- Ti2TcNiCuGa(11-20) (space group P3m1): learned potential, on a structure that it relaxed and DFT didn't CO adsorption energy E_ads by machine-learned force field (MLFF-optimised geometry, not re-optimised with DFT) -1.77 eV
- Ru3Ga(001) (space group Pmma): learned potential, on a structure that it relaxed and DFT didn't CO adsorption energy E_ads by machine-learned force field (MLFF-optimised geometry, not re-optimised with DFT) -1.42 eV
- Nb3P2N2(0001) (space group P-6m2), slab: large: learned potential, on a structure that it relaxed and DFT didn't CO adsorption energy E_ads by machine-learned force field (MLFF-optimised geometry, not re-optimised with DFT) -0.97 eV
- WPtAg(001) (space group P4/nmm): learned potential, on a structure that it relaxed and DFT didn't CO adsorption energy E_ads by machine-learned force field (MLFF-optimised geometry, not re-optimised with DFT) -0.21 eV
- IrGaGe (space group F-43m), (111) surface: learned potential, on a structure that it relaxed and DFT didn't CO adsorption energy E_ads by machine-learned force field (MLFF-optimised geometry, not re-optimised with DFT) -1.27 eV
- AgBi5Ta4O18(010) (space group Cm), slab: large: learned potential, on a structure that it relaxed and DFT didn't CO adsorption energy E_ads by machine-learned force field (MLFF-optimised geometry, not re-optimised with DFT) -0.30 eV
- IrGa2Al(0001) (space group P63/mmc): learned potential, on a structure that it relaxed and DFT didn't CO adsorption energy E_ads by machine-learned force field (MLFF-optimised geometry, not re-optimised with DFT) -0.15 eV
- RhIn2(100) (space group P4/mmm): learned potential, on a structure that it relaxed and DFT didn't CO adsorption energy E_ads by machine-learned force field (MLFF-optimised geometry, not re-optimised with DFT) -0.94 eV